{"compound": "In5P8S5", "space_group": "C2, #5", "method": "a fit to the RPA's screening (on r2SCAN's bands)", "range-separation parameter μ [Å⁻¹]": 1.20}
{"compound": "Cd2SnGeN4", "space_group": "I-42m, #121", "method": "r²SCAN", "volumetric mass density [g/cm^3]": 6.89, "energy relative to competing phases [meV/atom]": 132, "cohesion energy [eV per atom]": 3.48}
{"compound": "MoPt2-type VPt2", "space_group": "Immm", "system": "(001) surface", "method": "r²SCAN", "surface energy per unit area [J/m²]": 2.19}
{"compound": "Ni2TiO4", "space_group": "Fd-3m, #227", "system": "face: (1 0 0), rich: O", "method": "r²SCAN", "E_surf of the energetically preferred (100) termination in the O-rich limit [J/m²]": 1.06}
{"compound": "CoRu3", "space_group": "P63/mmc, #194", "method": "r²SCAN", "site magnetic moment (max.) [μ_B]": 1.34, "magnetization [T]": 0.00, "absolute spin polarisation at the Fermi level [%]": 0.00, "magnetic energy difference ΔE = E_other − E_FM (lowest-energy other order) [meV per magnetic atom]": -36}
{"compound": "(001) Si15C13O4 surface", "space_group": "I-4m2, #119", "method": "r2SCAN+rVV10", "semilocal ionization energy [eV]": 6.53, "electron affinity χ from a semilocal functional [eV]": 4.54}
{"compound": "CaMg2AsP", "space_group": "P21/c, #14", "method": "derived from a search for surface states (r2SCAN)", "surface-to-bulk band gap ratio (semilocal DFT) [%]": 100}
{"compound": "Ag2Ta6N5", "space_group": "P-3m1", "system": "(0001) surface", "method": "DFT-LDA", "surface energy per unit area [J/m²]": 1.32}
{"compound": "CaPo", "space_group": "Fm-3m, #225", "method": "HSE", "ΔE_f [eV per atom]": -1.59}
{"compound": "CuMgBeAlS4", "space_group": "Pc, #7", "method": "r²SCAN", "conduction-band density of states effective mass [m0]": 0.71, "hole density-of-states effective mass [m0]": 8.91, "closest approach in energy of the next band to the lowest conduction band in the vicinity of the CBM [eV]": 0.19, "electron effective mass in the lightest direction [m0]": 0.33, "electron effective mass in the heaviest direction [m0]": 0.78, "energy separation to the next conduction band at the CBM [eV]": 0.26}
{"compound": "Y3MgN", "space_group": "Pm-3m, #221", "method": "r2SCAN+rVV10", "bulk elastic modulus [GPa]": 76}
{"compound": "La3AgSiSe7", "space_group": "P63, #173", "method": "r2SCAN+rVV10", "closest approach in energy of the next band to the lowest conduction band in the vicinity of the CBM [eV]": 0.37, "electron effective mass in the lightest direction [m0]": 0.69, "electron effective mass in the heaviest direction [m0]": 1.36, "magnitude of the exchange splitting of the conduction band edge [eV]": 0.00, "energy separation to the next conduction band at the CBM [eV]": 0.57, "minimum energy spacing between the highest and second-highest valence bands near the band edge [eV]": 0.00}
{"compound": "(101) melilite-type Ca2ZnGe2O7 surface", "method": "r²SCAN", "surface energy per unit area [J/m²]": 0.85}
{"compound": "CuNiO2", "space_group": "C2/m, #12", "method": "r²SCAN", "total magnetic moment per atom [μ_B/atom]": 0.00}
{"compound": "Sc4Mg23", "space_group": "F-43m, #216", "method": "r²SCAN", "volumetric mass density [g/cm^3]": 1.96, "energy relative to competing phases [meV/atom]": 32, "D(E_F) [per eV per atom]": 0.50}
{"compound": "Rb2Ba4Mn5TeO18", "space_group": "R-3m, #166", "method": "r2SCAN+U", "elongation of the equilibrium crystal shape": 1.77, "equilibrium crystal shape (ECS) flatness": 1, "percentage of total facet area from the dominant form in the equilibrium morphology [%]": 76, "average surface energy of the equilibrium crystal shape [J/m²]": 0.70, "formation energy ΔE_f for a 5 nm crystallite [eV per atom]": -2.145, "degree of sphericity of the equilibrium crystal habit": 0.85}
{"compound": "Ag15Ta14O42", "space_group": "P-1, #2", "method": "r²SCAN", "volumetric mass density [g/cm^3]": 9.26, "energy relative to competing phases [meV/atom]": 64, "cohesion energy [eV per atom]": 5.99, "D(E_F) [per eV per atom]": 0.14}
{"compound": "CdZn3Sn4N8", "space_group": "P1, #1", "method": "the study of doping limits (r2SCAN+rVV10, against HSE06's band edges)", "n-type Fermi-level limit below E_C [eV]": -1.42, "p-type doping limit above the VBM [eV]": 1.46}
{"compound": "(13-3) Sc2TaS6 surface", "space_group": "C2/m, #12", "method": "r2SCAN+D4", "remark": "perhaps lowered by a distortion", "surface energy per unit area [J/m²]": 0.25}
{"compound": "Sr2AgSF3", "space_group": "P4/nmm, #129", "method": "r²SCAN", "bulk elastic modulus [GPa]": 68}
{"compound": "Ba4Nd4Cd4HF", "space_group": "I-4", "method": "r2SCAN+rVV10", "remark": "4f moments left out; the magnetic order is undecided", "site magnetic moment (max.) [μ_B]": 0.06, "magnetization [T]": 0.03, "absolute spin polarisation at the Fermi level [%]": 14}
{"compound": "MgSbTe3", "space_group": "R3m, #160", "method": "r²SCAN", "volumetric mass density [g/cm^3]": 5.78, "cohesion energy [eV per atom]": 2.56, "D(E_F) [per eV per atom]": 0.715}
{"compound": "BaNbF6", "space_group": "R-3m, #166", "method": "r²SCAN", "volume [Å^3/atom]": 23.9}
{"compound": "Ti2MnFe3Ge2", "space_group": "P-4m2, #115", "method": "r²SCAN", "calculated energy band gap [eV]": 0.00}